Computed values

We ran transition-state theory on rev-vdW-DF2//r2SCAN+rVV10 on the reaction O-H* + MoCl5 → O-MoCl4* + HCl at a full inhibitor layer of (dimethylamino)dimethyl(3,3,3-trifluoropropyl)silane (bound by SiMe2(C2H4CF3)(NMe2) + H* → SiC5H10F3* + C2H7N; 2.1 per nm²), less one molecule per cell, on OH-terminated amorphous SiO<sub>2</sub> (4.1 OH nm⁻²) (1.45 nm² cell, gas at 10 Pa) (remark: not checked against measurements; one patch of a glass that a learned potential made; the slab has a lower form; with estimated vibrations) and found that its log10 of the net rate per site in s⁻¹, ignoring competing reactions (250 °C) is -1.3, its log10 of the net rate per site in s⁻¹, ignoring competing reactions (400 °C) is -1.2 and its log10 of the net rate per site in s⁻¹, ignoring competing reactions (550 °C) is -1.1.

When the reaction [C6H6N]* + HfCl4 → Cl* + [C6H6N]HfCl3 at a full inhibitor layer of aniline (bound by aniline + NH2* → C6H6N* + NH3; 3.8 per nm²) on aminated (001) surface of monoclinic HfO<sub>2</sub> with bridging NH<sub>2</sub> and OH densities of 3.8 and 3.8 nm⁻², respectively (1.06 nm² cell, gas at 10 Pa) is calculated with transition-state theory on ωB97M-V//r2SCAN+rVV10 (remark: not checked against measurements; in the adsorbed product the ligand only bridges to the surface; no saddle was found; the products lie above the transition state; the slab has a lower form; with estimated vibrations), the log10 of the net rate per site in s⁻¹, ignoring competing reactions (150 °C) is -4.6, the log10 of the net rate per site in s⁻¹, ignoring competing reactions (250 °C) is -5.2 and the log10 of the net rate per site in s⁻¹, ignoring competing reactions (350 °C) is -3.8.

When the reaction C4H11Si* → C4H9* + H2Si* at a full inhibitor layer of butylsilane (bound by SiH3(nBu) → SiC4H11* + ½ H2; 4.7 per nm²) on pristine W(110) (1.48 nm² cell) is calculated with r2SCAN+rVV10, the Bader charge of the reacting W atom at the transition state is 0.42 e, the Bader charge of the reacting Si atom at the transition state is 1.15 e and the Bader charge of the reacting C atom at the transition state is -0.42 e.

We ran r2SCAN+rVV10 on a full inhibitor layer of (3-aminopropyl)triethoxysilane (bound by APTES + H* → SiC7H18NO2* + C2H6O) on OH-terminated amorphous Al<sub>2</sub>O<sub>3</sub> (7.2 OH nm⁻²) (1.11 nm² cell, 0.9 molecules per nm²) (remark: one more molecule would fit; one patch of a glass that a learned potential made; the slab has a lower form) and found that its fraction of the surface covered by the molecules' van der Waals spheres is 0.58, its diameter of the widest opening is 5.1 Å and its mean height of the molecules' top atoms above the surface is 3.6 Å.

We ran transition-state theory on r2SCAN+rVV10 on the reaction MoO2Cl2 → MoO2Cl* + Cl* at a full inhibitor layer of iodoethane (bound by EtI → C2H5* + I*; 1.7 per nm²), less one molecule per cell, on clean TiN(100) surface (1.78 nm² cell, gas at 10 Pa) (remark: not checked against measurements; an unconfirmed saddle; its electronic state is in doubt; the product can fall back, so it assumes a further step that takes 1 s; with estimated vibrations) and found that its log10 of the net rate per site in s⁻¹, ignoring competing reactions (250 °C) is -9.1, its log10 of the net rate per site in s⁻¹, ignoring competing reactions (400 °C) is -6.9 and its log10 of the net rate per site in s⁻¹, ignoring competing reactions (550 °C) is -5.4.

When HfCl4 adsorbed on a full inhibitor layer of phenol (bound by phenol → C6H5O* + H*; 1.7 per nm²) on a-Si<sub>3</sub>N<sub>4</sub> surface bearing 4.3 NH<sub>2</sub> groups and 4.3 NH groups per nm² (1.16 nm² cell) is calculated with HSE06-D3(BJ)//r2SCAN+rVV10 (remark: not checked against measurements; one patch of a glass that a learned potential made; the slab has a lower form), the molecular adsorption energy (negative if bound) is -2.23 eV.

We ran transition-state theory on r2SCAN+rVV10 on the reaction Ru(tmm)(CO)3 → C7H5O3Ru* + H* (by C-H scission; Ru(tmm)(CO)3 = tricarbonyl(trimethylenemethane)ruthenium) at a full inhibitor layer of imidazole (bound by imidazole → C3H3N2* + ½ H2; 4.4 per nm²) on pristine Ru(0001) (1.57 nm² cell, gas at 10 Pa) (remark: not checked against measurements; from a constrained structure, not a true saddle; the inhibitors move aside, over an unknown barrier; the top may be a constrained point on the way into the layer; with estimated vibrations) and found that its Arrhenius activation energy of the reaction from the adsorbed state (250 °C) is 1.10 eV, its log10 of the prefactor of the reaction from the adsorbed state in s⁻¹ (250 °C) is 12.5, its log10 of the rate constant of the reaction from the adsorbed state in s⁻¹ (250 °C) is 1.8, its log10 of the reverse rate constant in s⁻¹ (250 °C) is 5.3 and its log10 of the reaction probability per collision (250 °C) is -10.7.

We ran transition-state theory on r2SCAN+rVV10 on the reaction AlCl3 → AlCl2* + Cl* at a full inhibitor layer of aniline (bound by aniline → C6H6N* + ½ H2; 5.4 per nm²), less one molecule per cell, on pristine Cu(111) (1.48 nm² cell, gas at 10 Pa) (remark: not checked against measurements; from a constrained structure, not a true saddle; the product can fall back, so it assumes a further step that takes 1 s; the top may be a constrained point on the way into the layer; with estimated vibrations) and found that its log10 of the net rate per site in s⁻¹, ignoring competing reactions (150 °C) is -5.9, its log10 of the net rate per site in s⁻¹, ignoring competing reactions (250 °C) is -7.0 and its log10 of the net rate per site in s⁻¹, ignoring competing reactions (350 °C) is -7.7.

We ran r2SCAN+rVV10 on bis(ethylcyclopentadienyl)ruthenium adsorbed on a full inhibitor layer of pyridine (bound by pyridine → C5H4N* + H*; 2.0 per nm²), less one molecule per cell, on model native oxide of Mo: a-MoO<sub>3</sub>, 4.1 OH nm⁻² (1.46 nm² cell) (remark: one patch of a glass that a learned potential made) and found that its shortest distance from the molecule's Ru to the surface's H is 2.68 Å, its height of the precursor's Ru above the undisturbed layer's top heavy atom is 1.0 Å and its net Bader charge of the adsorbed molecule is 0.07 e.

When the reaction RuO4 → Ru* + O* + O* + O* + O* (in which further bonds part too) on pristine Ta(110) (1.23 nm² cell) is calculated with r2SCAN+rVV10 (remark: this method missed its lab check on barriers; a higher saddle may lie on the way; a structure isn't fully relaxed; other bonds change too), the transition-state energy (relative to the separated reactants) is -14.48 eV and the largest barrier from a minimum on the path itself is 0.01 eV.

We ran rev-vdW-DF2//r2SCAN+rVV10 on H2 adsorbed on a full inhibitor layer of pyridine (bound by pyridine → C5H4N* + ½ H2; 4.6 per nm²) on pristine Mo(110) (1.54 nm² cell) (remark: r2SCAN+rVV10 missed its lab check on layers' densities and losses) and found that its molecular adsorption energy (negative if bound) is -0.06 eV.

We ran transition-state theory on r2SCAN+rVV10 on the reaction Mo(CO)6 → Mo(CO)5* + CO on θ-TaN(0001), with a full layer of NH in the places of the next N (0.89 nm² cell, gas at 10 Pa) (remark: this method missed its lab check on sticking probabilities; a product has no bond to the surface, and might desorb; a structure isn't fully relaxed) and found that its log10 of the reverse rate constant in s⁻¹ (250 °C) is 7.9.